B2 OsSi, V<sub>Si</sub><sup>0</sup> defect, 32-atom supercell, Si-rich conditions
functional: hybrid DFT (HSE06)
remark: doubtful: it includes the strain energy of another functional's geometry
ΔE<sub>f</sub>: 2.14 eV

BaSrAgBi (space group F-43m), (110) surface, 8.6 Å film
functional: HSEsol
ionisation energy: 3.03 eV

Fe4 Si4 Y3 (space group I-43m), Xe<sub>i</sub><sup>0</sup> defect, relative to the pure elements, supercell of 33 atoms
functional: hybrid DFT (HSE06)
remark: doubtful: it includes the strain energy of another functional's geometry
ΔE<sub>f</sub>: 9.20 eV

Ag1 Al1 Hg2 S4 (space group I-42m), Cd<sub>Ag</sub> defect, 1/5 substitution
functional: DFT (r2SCAN)
lattice parameter a: 5.838 Å
c: 11.19 Å
⟨d⟩ from the doped site to its 4 NNs: 2.575 Å
ΔV<sub>atom</sub>/V<sub>atom</sub>: 1.282 %

Ca1 O3 Zr1 (space group R3c), (11-20) face, thickness t = 5.6 Å
functional: MS1
E<sub>vac</sub> − E<sub>CBM</sub>: 1.76 eV

Al1 Cu2 Ni1 (space group I4/mmm), (100) face, thickness t = 5.3 Å
functional: EAM (force field)
surface energy: 1.49 J/m²

Ba1 Mn1 O8 S2 (space group R-3), Mn<sub>i</sub><sup>0</sup> defect, simulation box of 36 atoms
functional: HSEsol
computed width of the largest electronic gap close to E<sub>F</sub>: 3.567 eV
computed occupied-unoccupied gap: 3.567 eV
total magnetization of the cell: 20 μ_B
largest on-site spin moment: 4.471 μ_B

SrRh6SiAs3 (space group P-6m2), neutral As interstitial, 33-atom cell
functional: DFT (r2SCAN)
max. displacement of host atoms: 0.418 Å

RbScTe2 (space group P63/mmc), (11-20) surface, 4.3 Å film
functional: hybrid DFT (HSE06)
computed min. direct gap: 2.650 eV

Te1 Zn1 (space group P6<sub>4</sub>22), Ta<sub>Zn</sub> defect, 1/12 substitution
functional: DFT (LDA)
remark: doubtful: the moment doesn't fit the electron count, so bands are partly filled on this k-mesh
total magnetization of the cell: 0.670 μ_B
largest on-site spin moment: 0.376 μ_B

Y2Zn2Al, (100) film, about 10 Å thick (on the ordered crystal's own axes), with Sc for the outermost Y
functional: DFT (r2SCAN)
vacuum work function: 3.26 eV

Ag5 Br2 F3 (space group C2/m), (100) face, thickness t = 5.1 Å
functional: HSEsol+SOC
computed min. direct gap: 2.482 eV

L12 Ni<sub>3</sub>Ge, Mo<sub>Ge</sub> defect, 25% Mo doping
functional: hybrid DFT (HSE06)
density of states N(E) averaged over approximately E<sub>F</sub> ± 0.4 eV: 0.391 states/eV per atom

B3 Be3 F4 Li1 O9 Sr3 (space group R3m), Cl<sub>F</sub> defect (3-fold site), 1/8 substitution
functional: SevenNet-0 (machine-learned potential)
ΔE<sub>sub</sub>: 3.66 eV

H6 K1 Mg2 Rb1 (space group P4/mmm), V<sub>H</sub><sup>0</sup> defect (site 2 of 3), simulation box of 40 atoms
functional: evGW0@r2SCAN
computed width of the largest electronic gap close to E<sub>F</sub>: 2.390 eV
computed occupied-unoccupied gap: 2.212 eV

B4 Mn1 (space group Pnnm), (010) face, thickness t = 10.7 Å
functional: DFT-PBEsol
surface energy: 4.22 J/m²

Ti3Cu4Si2 (space group P-62m), (10-10) surface, 20.9 Å film
functional: PET-MAD-S 1.6 (machine-learned potential)
surface energy: 2.41 J/m²

Fe3 Mn2 Ni5 (space group P2/m), V<sub>Mn</sub><sup>0</sup> defect, simulation box of 30 atoms
functional: SOGGA11
remark: doubtful: the cells may be in different spin or electronic states, so their differences needn't come from the stated change
density of states N(E) averaged over approximately E<sub>F</sub> ± 0.4 eV: 1.187 states/eV per atom

Mo4 V1 (space group R-3m), (0001) face, thickness t = 8.9 Å
functional: SevenNet-0 (machine-learned potential)
surface energy: 3.20 J/m²

Ca1 In2 Ni2 (space group I4/mmm)
functional: DFT-PBEsol
compression modulus: 84 GPa

PtAg8 (space group I4/mmm)
functional: HISS
density of states N(E) averaged over approximately E<sub>F</sub> ± 0.4 eV: 0.207 states/eV per atom

Mg1 O3 V1 (space group Cmcm), Fe<sub>V</sub> defect, 1/8 substitution
functional: r2SCAN+rVV10
total magnetization of the cell: 11 μ_B
largest on-site spin moment: 3.696 μ_B

Au2 Sb5 Se6 Si1 (space group P1), near configuration
functional: BEEF-vdW
remark: doubtful: it includes the strain energy of another functional's geometry
E(pair) − E(isolated defects): 0.046 eV

As1 Sb3 Sc6 Se2 (space group C2/m)
functional: r2SCAN+D3(BJ)
formation energy from the elements: -1.49 eV atom⁻¹

TiTa2W4 (space group C2/m)
functional: DFT-PBEsol
density of states N(E) averaged over approximately E<sub>F</sub> ± 0.2 eV: 0.777 states/eV per atom

ordered Ga<sub>0.2</sub>Al<sub>0.8</sub>N (space group I-4)
functional: DFT (r2SCAN)
formation energy from the elements: -1.47 eV atom⁻¹

C1 Ge5 Si2 (space group Cmm2)
functional: DFT (r2SCAN)
mean atomic volume: 18.9 Å³ per atom

La1 Si1 Zn1 (space group I4<sub>1</sub>md)
functional: DFT (r2SCAN)
density of states N(E) averaged over approximately E<sub>F</sub> ± 0.4 eV: 0.587 states/eV per atom

Ca1 F6 He2 Zr1 (space group Fm-3m), V<sub>He</sub><sup>0</sup> defect, relative to the pure elements, supercell of 40 atoms
functional: DFT (LDA)
remark: doubtful: it includes the strain energy of another functional's geometry
ΔE<sub>f</sub>: 0.04 eV

Ga2 Pt4 Sr1 (space group P4<sub>2</sub>/mnm), B<sub>i</sub><sup>0</sup> defect, simulation box of 28 atoms
functional: MGGAC
density of states N(E) averaged over approximately E<sub>F</sub> ± 0.4 eV: 0.330 states/eV per atom

Mg3 Pd1 Pt1 (space group Cmcm), (010) face, thickness t = 15.9 Å
functional: DFT (r2SCAN)
average distance from each atom to its closest neighbor: 2.686 Å
film thickness measured between the outermost atomic centers: 13.79 Å
minimum nearest-neighbour distance: 2.655 Å

ramsdellite TiO<sub>2</sub>, Ge<sub>O</sub> defect (site 2 of 2), 1/16 substitution
functional: DFT (r2SCAN)
ΔE<sub>sub</sub>: 7.17 eV